First-principles data

The (010) facet of CoFeSi (space group Pnma, no. 62) (film thickness 5.6 Å) was studied in HISS, where its net magnetization equals 1.56 μ_B/atom.
Within HSE, the (110) facet of AlZnMg₃ (space group C2/m, no. 12) (film thickness 8.4 Å) is found to have a calculated band-gap energy of 0.00 eV.
The (100) surface of Zr2Co2Cu (space group P4/mbm) (13.2 Å film) was studied in r²SCAN, where its work function Φ equals 3.55 eV.
The (010) facet of Ag₂SiTe₃ (space group P2₁/c, no. 14) (film thickness 10.9 Å) was studied in PET-OMAD-S (machine-learned potential), where its surface energy γ equals 0.25 J m⁻².